DFT results

* SrZnFeP2O8 (P-1, #2): r²SCAN+U occupation n_2p per O atom 5.1, VBM-referenced center of mass of the occupied O 2p partial DOS -4.40 eV
* SnPtRh3 (P-1, #2): r2SCAN occupation n_4d per Rh atom 8.3, centre of gravity of the occupied Rh 4d states with respect to the Fermi energy -2.59 eV, occupation n_5d per Pt atom 8.9, centre of gravity of the occupied Pt 5d states with respect to the Fermi energy -3.58 eV, occupation n_5s per Sn atom 1.3, centre of gravity of the occupied Sn 5s states with respect to the Fermi energy -8.54 eV
* Mn5VTa6 (Cmmm, #65): r2SCAN occupation n_5d per Ta atom 4.0, centre of gravity of the occupied Ta 5d states with respect to the Fermi energy -2.60 eV, occupation n_3d per V atom 4.0, centre of gravity of the occupied V 3d states with respect to the Fermi energy -1.57 eV, occupation n_3d per Mn atom 6.0, centre of gravity of the occupied Mn 3d states with respect to the Fermi energy -1.82 eV
* KCm(NH2)4 (C2/c, #15): r2SCAN occupation n_2p per N atom 4.3, VBM-referenced center of mass of the occupied N 2p partial DOS -3.13 eV, occupation n_1s per H atom 0.4, VBM-referenced center of mass of the occupied H 1s partial DOS -5.99 eV
* In6Mn6Y (Imm2, #44): r2SCAN occupation n_5p per In atom 2.5, centre of gravity of the occupied In 5p states with respect to the Fermi energy -3.10 eV
* Fr5AgSb2 (R-3m): r²SCAN+rVV10 occupation n_4d per Ag atom 9.9, VBM-referenced center of mass of the occupied Ag 4d partial DOS -4.14 eV, occupation n_5s per Sb atom 1.8, VBM-referenced center of mass of the occupied Sb 5s partial DOS -7.83 eV, occupation n_5p per Sb atom 4.6, VBM-referenced center of mass of the occupied Sb 5p partial DOS -0.77 eV
* InTi2HfB (P4/mmm, #123): r2SCAN occupation n_5p per In atom 2.7, centre of gravity of the occupied In 5p states with respect to the Fermi energy -2.22 eV, occupation n_2p per B atom 2.7, centre of gravity of the occupied B 2p states with respect to the Fermi energy -2.58 eV
* AgPdSrAs2 (P4/nmm, #129): r2SCAN occupation n_4d per Pd atom 9.2, centre of gravity of the occupied Pd 4d states with respect to the Fermi energy -3.74 eV, occupation n_4d per Ag atom 9.8, centre of gravity of the occupied Ag 4d states with respect to the Fermi energy -4.78 eV, occupation n_4s per As atom 1.8, centre of gravity of the occupied As 4s states with respect to the Fermi energy -11.08 eV